DFT results

Formula & Space group & Theory & ΔH$_{mix}$ relative to Ga$_{2}$Al$_{2}$As$_{3}$Sb (Cmm2) and Ga$_{2}$Al$_{2}$P$_{3}$Sb (Cmm2) [meV per atom] \\
\hline
Ga$_{2}$Al$_{2}$AsP$_{2}$Sb & Cmm2 & LDA & 2.820 \\